Calculated properties

the gas-phase reaction Zr(vinyl)Cl3 → ZrCl3 + vinyl by a collision-limit estimate on ωB97M(2)//PBE0-D3(BJ) (remark: not checked against measurements) => log10 k∞ (s⁻¹), upper bound, 200 °C -18.1, log10 k∞ (s⁻¹), upper bound, 300 °C -11.8, log10 k∞ (s⁻¹), upper bound, 400 °C -7.3
gas-phase reaction Ga(tBu)3 → Ga(tBu)2 + tBu by a collision-limit estimate on PBE0-D3(BJ) (remark: not checked against measurements) => log10 k∞ (s⁻¹), upper bound, 200 °C -4.1, log10 k∞ (s⁻¹), upper bound, 300 °C 0.3, log10 k∞ (s⁻¹), upper bound, 400 °C 3.4
gas-phase reaction B(OH)3 → B(OH)2 + OH by a collision-limit estimate on ωB97M-V//PBE0-D3(BJ) (remark: not checked against measurements) => log10 k∞ (s⁻¹), upper bound, 200 °C -49.4, log10 k∞ (s⁻¹), upper bound, 300 °C -37.5, log10 k∞ (s⁻¹), upper bound, 400 °C -29.2
gas-phase reaction WF2Cl4 → WFCl4 + F by a collision-limit estimate on ωB97M(2)//PBE0-D3(BJ) (remark: not checked against measurements) => log10 k∞ (s⁻¹), upper bound, 200 °C -23.5, log10 k∞ (s⁻¹), upper bound, 300 °C -16.2, log10 k∞ (s⁻¹), upper bound, 400 °C -11.1
gas-phase reaction W(iBu)Cl5 → WCl5 + iBu by a collision-limit estimate on ωB97M-V//PBE0-D3(BJ) (remark: not checked against measurements; spin-orbit coupling is treated only roughly) => log10 k∞ (s⁻¹), upper bound, 200 °C 11.2, log10 k∞ (s⁻¹), upper bound, 300 °C 12.8
gas-phase reaction RhCp(CO)(NCMe) → RhCp(NCMe) + CO, NCMe: acetonitrile by a collision-limit estimate on r²SCAN-D4//PBE0-D3(BJ) (remark: not checked against measurements) => log10 k∞ (s⁻¹), upper bound, 200 °C -7.7, log10 k∞ (s⁻¹), upper bound, 300 °C -3.1, log10 k∞ (s⁻¹), upper bound, 400 °C 0.1
gas-phase reaction SiF3(NH2) → SiF3 + NH2 by a collision-limit estimate on PBE0-D3(BJ) (remark: not checked against measurements) => log10 k∞ (s⁻¹), upper bound, 200 °C -34.9, log10 k∞ (s⁻¹), upper bound, 300 °C -25.7, log10 k∞ (s⁻¹), upper bound, 400 °C -19.3
the gas-phase reaction GaF2(OH) → GaF(OH) + F by a collision-limit estimate on CCSD(T)//PBE0-D3(BJ) (remark: not checked against measurements) => log10 k∞ (s⁻¹), upper bound, 200 °C -39.8, log10 k∞ (s⁻¹), upper bound, 300 °C -29.9, log10 k∞ (s⁻¹), upper bound, 400 °C -22.9
gas-phase reaction Hf(OMe)4(OH2) → Hf(OMe)4 + H2O by a collision-limit estimate on PBE0-D3(BJ) (remark: not checked against measurements) => log10 k∞ (s⁻¹), upper bound, 200 °C 12.5
gas-phase reaction ZrF4(NH2Me) → ZrF4 + MeNH2 by a collision-limit estimate on r²SCAN-D4//PBE0-D3(BJ) (remark: not checked against measurements) => log10 k∞ (s⁻¹), upper bound, 200 °C 6.2, log10 k∞ (s⁻¹), upper bound, 300 °C 8.2, log10 k∞ (s⁻¹), upper bound, 400 °C 9.5
the gas-phase reaction Se(OtBu)2 → Se(OtBu) + OtBu by a collision-limit estimate on ωB97M(2)//PBE0-D3(BJ) (remark: not checked against measurements) => log10 k∞ (s⁻¹), upper bound, 200 °C -7.7, log10 k∞ (s⁻¹), upper bound, 300 °C -2.7, log10 k∞ (s⁻¹), upper bound, 400 °C 0.7
gas-phase reaction NbF4(NiPr2) → NbF4 + NiPr2 by a collision-limit estimate on ωB97M-V//PBE0-D3(BJ) (remark: not checked against measurements) => log10 k∞ (s⁻¹), upper bound, 200 °C -12.4, log10 k∞ (s⁻¹), upper bound, 300 °C -6.8, log10 k∞ (s⁻¹), upper bound, 400 °C -2.8